* orthorhombic WCr(001) surface [Imma, no. 74], 17.0-Å-thick slab: LDA mean density of states in a window of roughly ±0.2 eV centred on EF 0.770 states/eV per atom
* tetragonal Y5PtS4(100) surface [I4/mmm, no. 139], 7.8-Å-thick slab: vdW-DF-cx mean density of states in a window of roughly ±0.2 eV centred on EF 0.645 states/eV per atom